DFT results

diamond (C), Ge_C-Mg_C pair, total spin moment of 1 μB in the -1 charge state and 0 μB in the -2 charge state by HISS (remark: it has rearranged away from the named sites; the pair isn't bound at some charges) -> mass-weighted displacement ΔQ between the charge states (-1/-2) 0.96 amu^½ Å, largest displacement of an atom between the charge states (-1/-2) 0.12 Å